First-principles data

Task: estimate the r2SCAN+rVV10 result for the (010) surface of C10H18N2O7 (space group Pc) (ending in half a plane of H over HO (out of CHO), H (out of CH), CH, CH (out of CH2), C (out of CH3), H, O, C (out of CON), ON (out of CON), 3 H (out of CH3), H (out of CH2), C (out of CH), C (out of CHO), H, half a plane of H and H, from the bulk band edges).
Answer: electron affinity 1.42 eV

Task: estimate the r²SCAN result for the (110) surface of YGe2 (space group Cmcm) (ending in Y over Ge).
Answer: work function 2.85 eV

Q: What does HSE06 give for interstitial vanadium diffusion in silicon nitride (Si₃N₄) (space group #176) (β-phase, q = +2, unpaired electrons: 3)?
A: The migration barrier (along [0 0 1]) is 0.99 eV.

Task: estimate the r²SCAN result for a (101)-oriented surface of Pd₇Fe (space group #139) (outermost layer Pd, subsurface Pd, Pd, Pd, Pd, Pd and Fe).
Answer: work function 4.81 eV

Q: What does r2SCAN+U give for a (101)-oriented surface of VMgO₃ (space group #63) (outermost layer VMgO3, subsurface VMgO3)?
A: The moment within spheres of topmost atoms (V) is 0.68 μB.

Q: What does r²SCAN give for a (001)-oriented surface of FeSeS (space group #31) (outermost layer Se, subsurface Fe, from the bulk band edges)?
A: The electron affinity is 4.67 eV.

Q: What does HSE06 give for a (010)-oriented surface of mullite-type Ga₂Fe₂Bi₂O₉ (outermost layer Bi, subsurface 2 O and Ga, from the bulk band edges)?
A: The ionization potential is 6.35 eV.

Q: What does HSE06 give for a Rh vacancy (V(Rh)) in Rh₂Ti₂SbAs (space group #6) (site at 0.24 0 1.0, multiplicity 1, Wyckoff letter a)?
A: The transition level above valence band (+1/0) is 0.74 eV, the transition level below conduction band (+1/0) is 0.75 eV, the transition level above valence band (0/-1) is 0.75 eV, the transition level below conduction band (0/-1) is 0.74 eV, the transition level above valence band (-1/-2) is 1.07 eV and the transition level below conduction band (-1/-2) is 0.42 eV.

Q: What does r2SCAN+rVV10 with HSE06 band edges give for Cl incorporated on the Se sublattice (Cl(Se)) in Si₂Se (space group #63) (growth conditions giving the lowest defect formation energy)?
A: The formation energy with Fermi level at valence band top (charge +1) is 1.39 eV, the formation energy with Fermi level at valence band top (charge 0) is 1.50 eV and the formation energy with Fermi level at valence band top (charge -1) is 2.08 eV.

Q: What does r2SCAN+rVV10 with HSE06 band edges give for La incorporated on the Hg sublattice (La(Hg)) in HgMg₂Te₃ (space group #9)?
A: The emission width at 300 K (hole capture at charge -1) is 0.38 eV.

Task: estimate the r²SCAN result for a neutral Ge vacancy (V(Ge)) in Rh₄Ba₃Ge₄ (space group #217) (Ge-rich conditions).
Answer: unrelaxed formation energy 3.12 eV and change of net moment 0.0 μB

Q: What does r2SCAN with HSE06 band edges give for a Ge vacancy (V(Ge)) in magnesium germanium nitride (MgGeN₂) (space group #122)?
A: The emission width at 300 K (hole capture at charge 0) is 0.60 eV.

Q: What does r²SCAN give for a (101̄0)-oriented surface of AuLa₃SiS₇ (space group #173) (outermost layer a half-occupied layer of Au, subsurface S)?
A: The surface energy is 0.68 J/m².

Q: What does r2SCAN+rVV10 give for Te (space group R-3m)?
A: The calculated band gap is 0.33 eV.
As measured, Te (hexagonal, P3121) has a band gap of 0.33 eV.

Q: What does r²SCAN give for a (101̄1)-oriented surface of Pd₃Te₂ (space group #155) (outermost layer PdTe, subsurface Pd)?
A: The outer atoms move out from slab middle (Pd) is -0.16 Å and the outer atoms move out from slab middle (Te) is 0.06 Å.

Task: estimate the r2SCAN+rVV10 result for a small electron polaron in Al₂Ca₅Sb₆ (space group #55) (remark: no self-trapped carrier was found).
Answer: trapping energy 0.00 eV

Task: estimate the r²SCAN result for a neutral Cu vacancy in stannite Cu2HgGeS4 (space group I-42m) (Cu-rich).
Answer: formation energy 0.56 eV

Q: What does r²SCAN give for Ba5Ta2O9(O2) (space group C2/c)?
A: The nearest neighbours (O–O) is 1.49 Å, the nearest neighbours (Ta–O) is 1.90 Å and the nearest neighbours (Ba–O) is 2.57 Å.

Task: estimate the r²SCAN result for a (010)-oriented surface of Ag₂PdN₄O₈ (space group #14) (outermost layer Ag, subsurface O (out of NO₂), O, NO (out of NO₂), N, O and Pd).
Answer: outer atoms move out from slab middle (Ag) -0.34 Å

Task: estimate the r²SCAN result for Fe on Ga's site next to S on O's site in β-Ga2O3 (space group C2/m) (remark: Fe_Ga–S_O(+4) may not be converged).
Answer: metastable transition level above valence band (+4/+3) 0.35 eV

Task: estimate the r2SCAN with HSE06 band edges result for trigonal yttrium oxysulfide (remark: only lower bounds).
Answer: p type limit above valence band 0.25 eV and n type limit below conduction band -0.67 eV

Task: estimate the r²SCAN result for WSc₆O₁₂ (space group #148).
Answer: cohesive energy with spin-orbit coupling 7.02 eV/atom

Q: What does r²SCAN give for a (001)-oriented surface of GaInLa₂ (space group #123) (outermost layer La, subsurface Ga)?
A: The work function is 3.16 eV.

Q: What does r²SCAN give for a neutral O vacancy (V(O)) in copper germanate (CuGeO₃) (space group #148) (Wyckoff position 18f (0.07, 0.18, 0.4), in the O-rich limit)?
A: The formation energy is 3.43 eV.